Simulation summary

Formula, Symmetry, Theory, Remark, Highest phonon wavenumber at q = 0 (without LO–TO splitting) [1/cm]
HgCd₄STe₄, R3m, r²SCAN, without LO-TO splitting, 265
GeSiO₄, Pmmm, GGA-PBEsol, without LO-TO splitting, 893